Simulation summary

1. Sr2LuInTe4 [P2/m]: PET-OMat-S (machine-learned potential) bulk modulus 32 GPa
2. Ta2Te3 [C2/m]: r2SCAN+D3(BJ) shortest distance from Te to its first shell of neighbours 2.774 Å, longest distance from Te to its first shell of neighbours 2.890 Å
3. tetragonal WSbBi [#139], under uniaxial strain of +1.6% in the [001] direction, other dimensions fixed: r2SCAN+rVV10 mean distance to the nearest neighbour 2.881 Å, shortest distance from Sb to its first shell of neighbours 2.945 Å, longest distance from Sb to its first shell of neighbours 3.241 Å
4. monoclinic AsOF [#9], under biaxial strain of +2% in the (100) plane: PBEsol+D3(BJ) hole mass (harmonic mean over directions) 1.681 m_e
5. monoclinic NbTaSc2O8 [#3]: DD-RSH-CAM onset of strong absorption (10 per μm) 6.572 eV, reflectance at 589 nm 12.07 %, refractive index at 589 nm 2.065, extinction coefficient at 589 nm 0.000, refractive index at 193 nm 2.847, extinction coefficient at 193 nm 0.038
6. Mn2Al [P-62m]: PBEsol+DMFT largest lasting moment of a d shell in the paramagnet 1.763 μB, largest instantaneous moment of a d shell 2.594 μB, mass enhancement of the quasiparticles 3.797
7. monoclinic SnMg4Sr4Ge3 [#6]: PET-OMAD-S (machine-learned potential) (remark: without LO-TO splitting) top optical phonon 242 cm⁻¹
8. monoclinic NbTaCN [#8]: r²SCAN energy of formation -1.0 eV per atom